Simulation summary

Q: What does r²SCAN give for orthorhombic W2Rh3B5 (Imm2)?
A: The DOS at the Fermi level (SOC included) is 0.36 per eV per atom and the binding energy per atom relative to free atoms (SOC included) is 6.53 eV per atom.

Task: estimate the r²SCAN result for cubic CaLaPdGa (F-43m).
Answer: ħω_p 4.22 eV, rms band velocity at the Fermi level 4.69 ×10⁵ m/s and figure of merit ρ0λ 14.2 ×10⁻¹⁶ Ω m²

Task: estimate the r²SCAN result for hexagonal Sc2Pd3Si (P63/mmc).
Answer: closest Pd–Si contact distance 2.52 Å and closest Sc–Pd contact distance 2.87 Å

Q: What does r²SCAN give for rhombohedral NiTa8C4S8 (R-3m)?
A: The volume dependence of the magnetic moment, ∂ln m/∂ln V is 0.19 and the bulk modulus is 102 GPa.

Task: estimate the r2SCAN+rVV10 result for CaIrSn (P4/nmm).
Answer: reflectance at 450 nm 38 %, reflectance at 550 nm 45 %, reflectance at 633 nm 50 % and reflectance at 650 nm 51 %

Q: What does r²SCAN give for orthorhombic Ca3Pd6Bi5 (Immm)?
A: The color coordinate L* is 73, the CIELAB a* is 6, the colour coordinate b* is 1 and the CIELAB chroma is 7.

Q: What does r²SCAN give for tetragonal RhCuIn2 (P4/mmm)?
A: The interband part of Im ε(ω) at a photon energy of 3 eV is 12 and the interband part of Im ε(ω) at a photon energy of 5 eV is 10.

Task: estimate the HSE06 result for Tl3Cd2F7 (I4/mmm).
Answer: calculated Eg 5.00 eV

Task: estimate the r²SCAN result for tetragonal BaBiF6 (P42/mcm).
Answer: ⟨q_Bader⟩(Ba) 1.77 e, ⟨q_Bader⟩(Bi) 2.58 e and ⟨q_Bader⟩(F) -0.73 e

Task: estimate the r2SCAN+rVV10 result for monoclinic PdPt2Bi4 (C2/m).
Answer: real dielectric function ε1(633 nm) -13 and ε″(633 nm) 20

Task: estimate the r²SCAN result for Au-197 Moessbauer spectrometry of cubic MgAg2Au (F-43m).
Answer: Au quadrupole splitting 0.00 mm/s

Task: estimate the r2SCAN+U result for K3Ce(PO4)2 (P21/m).
Answer: density-of-states mass of conduction electrons 22 mₑ, effective density of states in the conduction band at 300 K 2.6e+21 cm^-3, CB1–CB2 separation within the CBM spin channel 0.00 eV, energy separation to the opposite-spin conduction band minimum 0.83 eV, hole density-of-states effective mass 24 mₑ and Nv at 300 K 3e+21 cm^-3

Task: estimate the r2SCAN+rVV10 shifted to the HSE06 gap result for trigonal CsNa2Bi (P-3m1).
Answer: calculated onset energy in excess of the band gap Eg 0.19 eV, direct-transition absorption onset at α = 10 × 10⁴ cm⁻¹ 1.68 eV, direct contribution to the absorption coefficient at 589 nm 19 per μm and ideal solar cell efficiency η (thickness L = 0.5 μm, direct absorption) 11.5 %

Task: estimate the r²SCAN result for tetragonal Sr2Pd3AlGe4 (P-4m2).
Answer: g(EF) 0.41 per eV per atom

Q: What does r2SCAN+rVV10 give for monoclinic C10H10Br2N6O2Zn (P21/m)?
A: The electron band mass is 3.20 mₑ.

Task: estimate the r²SCAN result for cubic LaAu4Sb (F-43m).
Answer: reflectance at 450 nm 60 %, reflectance at 550 nm 58 %, reflectance at 633 nm 56 % and reflectance at 650 nm 57 %